DFT results

compound  case  method  remark  ΔE_des [eV]
otherwise H-covered GaN(0001)  reaction C2H5* → C2H5(g) (desorption of a radical) at a surface Ga atom, H on three top atoms in four, a neighbouring Ga bears H, 1.05 nm² cell  RPBE//r²SCAN+rVV10  not checked against measurements  2.39
H-covered 3C-SiC(001)-2×1  reaction H* → H(g) (desorption of a radical) at a surface Si atom, 1.52 nm² supercell  HSE06-D3(BJ)//r²SCAN+rVV10  not checked against measurements  3.78
otherwise adsorbate-free GaP(001) in the 2×4 mixed-dimer structure  reaction H* → H(g) (desorption of a radical) at a surface Ga atom, one P neighbor left uncapped, A_cell = 2.36 nm²  rev-vdW-DF2//r²SCAN+rVV10  not checked against measurements  1.75
otherwise H-covered 4H-SiC(000-1)  reaction Cl* → Cl(g) (desorption of a radical) at a surface C atom, a neighbouring C bears H, 0.98 nm² cell  RPBE//r²SCAN+rVV10  not checked against measurements  3.22
2×2-reconstructed GaN(0001) with N adatoms and H termination outside the reaction site  reaction Cl* → Cl(g) (desorption of a radical) at a surface Ga atom, 1.05 nm² supercell  rev-vdW-DF2//r²SCAN+rVV10  not checked against measurements  4.82
β2(2×4) reconstruction of otherwise bare GaAs(001)  reaction Cl* → Cl(g) (desorption of a radical) at a surface As atom, a neighbouring As bears nothing, the dimer is a top one, 2.55 nm² cell  r²SCAN+rVV10  not checked against measurements  1.89
otherwise clean GaAs(001)-c(4×4)α  reaction H* → H(g) (desorption of a radical) at a surface Ga atom, a neighbouring As bears nothing, the dimer is the middle one of its block, 1.28 nm² cell  r²SCAN+rVV10  not checked against measurements  2.17
otherwise H-covered AlN(0001)-2×2 with N adatoms  reaction Cl* → Cl(g) (desorption of a radical) at a surface Al atom, 1.00 nm² cell  r²SCAN+rVV10  not checked against measurements  5.66
AlAs (110) surface, otherwise clean  reaction Ga(CH3)2* → GaCH3* + CH3(g) (desorption of a radical) at a surface As atom, 1.36 nm² supercell  RPBE//r²SCAN+rVV10  not checked against measurements; includes a rearrangement of the surface  2.06
H-covered InP(001)-2×2  reaction H* → H(g) (desorption of a radical) at a surface P atom, one hydrogen atom per dimer, 1.39 nm² surface cell  rev-vdW-DF2//r²SCAN+rVV10  not checked against measurements  3.36
GaSb (110) surface, otherwise clean  reaction CH3* → CH3(g) (desorption of a radical) at a surface Ga atom, one Sb neighbor left uncapped, A_cell = 1.58 nm²  HSE06-D3(BJ)//r²SCAN+rVV10  not checked against measurements; its electronic state is in doubt  1.45
H-terminated AlN(0001)-(2×2) with N adatoms  reaction H* → H(g) (desorption of a radical) at a surface N adatom, 1.00 nm² supercell  HSE06-D3(BJ)//r²SCAN+rVV10  not checked against measurements  5.18
otherwise H-covered diamond(001)-2×1  reaction CH3* → CH3(g) (desorption of a radical) at a surface C atom, H on an adjacent C, 1.01 nm² surface cell  ωB97M-V//r²SCAN+rVV10  not checked against measurements  4.24